DFT results

Co2Na7RbO6 (space group C2/m) by r²SCAN+U => net spin moment 0.00 μB/atom
Sn4NbHf (space group I4/mcm) by r²SCAN => formation energy per atom -0.14 eV per atom
Sr6P3N (space group R-3) by HSE06 => computed VBM–CBM gap 1.54 eV
CuK5P2 (space group R-3m) by r²SCAN+rVV10 => distance between the nearest copper and phosphorus atoms 2.21 angstrom, distance between the nearest potassium and phosphorus atoms 3.29 angstrom, distance between the nearest potassium and copper atoms 3.30 angstrom, distance between nearest potassium atoms 3.45 angstrom
SnAuSr2 (space group P4/mmm) by r²SCAN => plasma energy ħω_p 4.93 eV, vF,rms 8.17 ×10⁵ m/s, ρλ 17.6 ×10⁻¹⁶ Ω m², minimum plasma frequency 2.75 eV, maximum plasma energy ħω_p 5.72 eV, electrical resistivity times electron mean free path (ρ·λ) for transport along the best axis 13.0 ×10⁻¹⁶ Ω m²
copper germanium selenide (Cu2GeSe3) (space group Cc) by r²SCAN => main component Vzz of the EFG tensor at Ge -6.17 ×10²¹ V/m², η of the EFG at Ge 0.79, modulus of the germanium nuclear quadrupole coupling e²Qq/h 29.3 MHz, Ge NQR frequency ν_NQR (highest line) 4.62 MHz
ZnZr2Sc3 (space group P4/mmm) by r²SCAN => formation energy per atom -0.11 eV per atom
Sn4Au4Zr3 (space group I-42m), 119Sn nuclear gamma resonance (NGR) spectrum by r²SCAN => average isomer shift relative to CaSnO3 or SnO2 1.70 mm/s